Computed values

## Ra2AsBr (R-3m)
r²SCAN+rVV10 results
calculated least direct gap's slope with the logarithm of the volume: 2.60 eV